We ran r2SCAN+rVV10 on a neutral Sb atom on N's site in pristine AlN(11-20) (simulation cell of area 1.07 nm²) (remark: charges from the smooth valence density) and found that its Bader charge of the Sb atom (in the fifth atomic layer) is -2.08 e. We ran ωB97M-V/SMD//B3LYP-D4 on the aqueous cleavage of the Si-N bond of Si(OSiH3)(NH2)2-NHSiH3 (a cluster model of silicon oxynitride) by HF with H3PO4 (3 further explicit waters, etchant at 1 mol/L, its parts already together, associative path) (remark: this method missed its lab check) and found that its relative electronic energy of TS1 (Si–F bond forming, separated reactants = 0) is -69.7 kJ mol⁻¹, its electronic energy ΔE of the first intermediate (an adduct) with the separated reactants as zero is -129.3 kJ mol⁻¹, its electronic energy of the second transition state (hydrogen transfer) with respect to the isolated reactants is -127.7 kJ mol⁻¹, its INT2 (adduct) electronic energy relative to infinitely separated reactants is -163.9 kJ mol⁻¹, its electronic energy of transition state 3, where the silicon–oxygen bond forms, relative to infinitely separated reactants is -128.2 kJ mol⁻¹ and its electronic energy ΔE of the third reaction intermediate (adduct) measured from the separated reactants is -162.3 kJ mol⁻¹. We ran TASK on r2SCAN geometries on Zr-doped Zn2SnO4 (P4122), 25% Zr_Sn, 3.1×10²¹ cm⁻³ (neutral dopants in a periodic supercell, undoped r2SCAN lattice parameters, without SOC) (remark: not checked against measurements) and found that its relative conduction band velocity at EF assuming one electron per dopant (doped over undoped, with the dopant-array band-folding correction) is 1.03, its spectral weight of the unfolded conduction band at the hypothetical EF for n = N_dopant is 84 %, its Zr-derived fraction of the conduction band (CB) at the nominal Fermi level for one electron per impurity is 3.6 % and its CB weight on replaced host atom (undoped, at EF for n = N_dopant) is 6.4 %. When an O atom (neighbours Zn at 1.94 Å (which has 4 O), Ga at 1.98 Å (6 O), Zn at 2.07 Å (5 O), Ga at 2.11 Å (5 O); 2.52 Å from the defect) at interstitial H (charge -1; as H on metal; nearest metals Ga at 1.6 Å, Zn at 2.1 Å, Ga at 2.9 Å, Zn at 3.0 Å and Zn at 3.3 Å) in a-GaZnO (Ga:Zn = 1:1) is calculated with LAK ΔSCF on r2SCAN geometries (remark: not checked against measurements; a learned potential made the glass; usually not the lowest form at this charge; without the cell's charged background, about 0.2 eV higher per unit of positive charge), the O 1s core-level binding energy shift relative to the O average in the defect-free film is -0.85 eV. When an O atom (bonded to 2 In and 1 Ga; to 2 In and 2 Ga without the defect; 3.10 Å from the defect) at an O vacancy holding one H (charge -1; as H on metal; the missing O was bonded to 2 In, 1 Ga and 1 Zn; nearest metals Ga at 1.6 Å, In at 2.1 Å, In at 2.2 Å, Zn at 2.9 Å and Zn at 3.0 Å) in amorphous InGaZnO_x (In/Ga/Zn molar ratio 3/2/1) is calculated with r²SCAN (remark: such values missed their lab check; a learned potential made the glass; it may ionize in a larger cell; metals trap two of the electrons, and in HSE06 such forms are almost never as stable as charge +1), the C_Q (e²qQ/h) of ¹⁷O is 5.54 MHz and the asymmetry parameter of the nuclear quadrupole interaction is 0.36. We ran r²SCAN on an O atom (bonded to 3 In at 2.04 to 2.23 Å) in amorphous InGaZnO_x (In/Ga/Zn molar ratio 4/1/1) (quenched sample no. 6, free of defects) (remark: such values missed their lab check; a learned potential made the glass) and found that its C_Q (e²qQ/h) of ¹⁷O is 5.24 MHz and its asymmetry parameter of the nuclear quadrupole interaction is 0.62. When Mg and Si co-doped wurtzite Al0.67Sc0.33N (2.08% and 2.08% of cation sites, respectively) (no applied stress, one SQS realization with cell contents Al30Sc16SiMgN48) is calculated with r²SCAN (remark: the same calculation in r2SCAN+rVV10 missed its lab check), the electromechanical coupling factor kt² is 19.2 %. When gaseous WO2Br2 (name: dibromodioxotungsten) is calculated with G0W0@ωB97X-D3(BJ)//ωB97X-D3(BJ) (remark: not checked against measurements), the IE of occupied level 7, numbered from the top with degenerate levels merged is 13.9 eV, the IE of occupied level 8, numbered from the top with degenerate levels merged is 13.9 eV, the IE of occupied level 9, numbered from the top with degenerate levels merged is 14.2 eV, the IE of occupied level 10, numbered from the top with degenerate levels merged is 14.4 eV, the IE of occupied level 11, numbered from the top with degenerate levels merged is 14.7 eV and the IE of occupied level 12, numbered from the top with degenerate levels merged is 15.1 eV. When substitutional cerium on the hafnium site (Ce_Hf) in ordered Hf0.5Zr0.5O2 in #4 (chemically ordered alloy) is calculated with DD-RSH-CAM (remark: not checked against measurements), the PL band width W(300 K) for hole capture by the -1 state is 0.73 eV. When the reaction N-Si(NCO)3* + NH3 → N-Si(NCO)2(NH2)* + HNCO (co-reactant's ligand exchange; following N-H* + Si(NCO)4 → N-Si(NCO)3* + HNCO; the grafted Si is bonded to one NH of the surface) on β-Si3N4(0001) functionalized with 6.0 NH2 and 6.0 NH per square nanometer (simulation cell of area 1.50 nm²) is calculated with r2SCAN+rVV10 (remark: not checked against measurements; other bonds change too), the overall reaction energy ΔE (isolated reactants → isolated products) is 0.41 eV. We ran r²SCAN on the substitutional Ru-S pair (both on Mo sites) in molybdenum in #229 (periodic simulation cell of 108 sites) and found that its Ru–S interatomic distance (most energetically favourable geometry identified) is 3.00 Å. We ran r2SCAN+rVV10 on rescaled rev-vdW-DF2 geometries on the I_Ni defect at a site 1.7 Å under the (100) surface of ferromagnetically ordered Ni (remark: the same calculation in rev-vdW-DF2 missed its lab check on pure metals; a host atom moved far off its site; metastable, as the impurity lies over 1 eV lower away from the site) and found that its E_sub (I from HI(g) − ½ H2(g), Ni to FM bulk Ni) is 2.58 eV and its seg. energy (ref. like site at depth 5.2 Å, negative favors this site) is -0.04 eV. We ran r2SCAN+rVV10 on the band of the antisymmetric C-H stretch of CH3 bonded to C (mixed with the C-H stretch of CH2 bonded to C and N; 13 modes per cell) at the reacting site after the step O-H* + Hf(NEt2)4 → O-Hf(NEt2)3* + HNEt2 on α-cristobalite SiO2(101) with 4.9 single silanols per nm² (1.6 nm² cell) (remark: the product may have lower forms) and found that its mean internuclear distance r of the bonds taking part in the stretch is 1.093 Å and its longitudinal Cartesian force constant between the bonded atoms is 29.7 eV/Å². We ran G0W0@ωB97X-D3(BJ)//ωB97X-D3(BJ) on gaseous Rh(cod) (name: (1,5-cyclooctadiene)rhodium) (remark: not checked against measurements) and found that its IE of occupied level 1, numbered from the top with degenerate levels merged is 6.0 eV, its IE of occupied level 2, numbered from the top with degenerate levels merged is 6.8 eV, its IE of occupied level 3, numbered from the top with degenerate levels merged is 7.3 eV, its IE of occupied level 4, numbered from the top with degenerate levels merged is 7.4 eV, its IE of occupied level 5, numbered from the top with degenerate levels merged is 7.7 eV and its IE of occupied level 6, numbered from the top with degenerate levels merged is 7.8 eV. When Ni(CH2CHCH2)2 on Si-terminated NiSi2(111) with 7.8 Cl atoms per nm² preadsorbed (A = 1.15 nm²) is calculated with rev-vdW-DF2 (remark: it may split as it lands), the adsorbate net charge from Bader charge analysis is 0.28 e, the change in work function due to adsorption is -0.87 eV and the highest harmonic vibrational frequency of the adsorbate is 3117 cm⁻¹. When a substrate-free Hf0.5Zr0.5O2 film 6 cation layers thick, cut parallel to the (001) plane of the monoclinic P21/c crystal (Hf and Zr in alternate planes, 2×1 cell, bare, doped with 1 Ce for Hf per 53 Å² cell, dopants in the outermost cation layer at the face with the lower vacuum level before doping) is calculated with one-shot HSE06 on r2SCAN+rVV10 orbitals and geometries (remark: the same calculation in r2SCAN+rVV10 missed its lab check), the Ce segregation energy from the middle of the slab, negative values favourable is -1.000 eV per Ce.